Computed values

Q: What does PET-OMAD-S (machine-learned potential) give for Ti₂TaAl₅ (Pmmm, orthorhombic)?
A: The mean atomic volume is 15.7 Å3/atom.

Q: What does DFT (LDA) give for TlHSe (P1̄, triclinic) (remark: doubtful: it relaxed to a cell whose proportions differ from the given one's by over 8%)?
A: The lowest q = 0 optical phonon frequency ν_opt (minus sign if imaginary) is 27.60 cm^-1.